First-principles data

Crystal  Symmetry  Theory  Result
Ta3W2  I4/mmm, no. 139  r2SCAN meta-GGA  density of states within about 0.2 eV of the Fermi energy 0.842 states/eV per atom; orientationally averaged unscreened plasma frequency 7.133 eV; Drude ħω_p (ab-plane component) 7.574 eV; Drude plasma energy ħω_p along the c axis 6.159 eV; mean ρ0 × λ over crystal directions 6.484 10⁻¹⁶ Ω m²; basal-plane ρλ 5.688 10⁻¹⁶ Ω m²
TaNb3AsBi3  Pmm2, no. 25  r2SCAN meta-GGA  density of states within about 0.2 eV of the Fermi energy 0.259 states/eV per atom